Simulation summary

BeS (space group P4/nmm) / HSE06+BSE / refractive index at λ = 589 nm from the Bethe–Salpeter equation: 2.369
ordered Mg0.4Zn0.6S (space group I4/mmm) / r²SCAN / cell volume per atom: 16.8 Å^3/atom